DFT results

bare Ru(0001), reaction Ru(dmbd)(CO)3 → C9H9O3Ru* + H* (by C-H scission; Ru(dmbd)(CO)3 = tricarbonyl(2,3-dimethylbutadiene)ruthenium) at a full inhibitor layer of acetic acid (bound by AcOH → C2H3O2* + ½ H2; 7.6 per nm²), less one molecule per cell,, 1.57 nm² cell by r2SCAN+rVV10 => C–H distance between the reacting atoms in the transition state 1.91 angstrom, H–Ru distance between the reacting atoms in the transition state 1.84 angstrom, C–Ru distance between the reacting atoms in the transition state 3.29 angstrom